r2SCAN+rVV10 predicts that ordered In0.25Al0.75Te (No. 186) has a compression modulus of 25 GPa.

r2SCAN predicts that Pd8Fe3 (No. 12) has a modulus of rigidity (G) of 60 GPa and a Young's modulus of 163 GPa.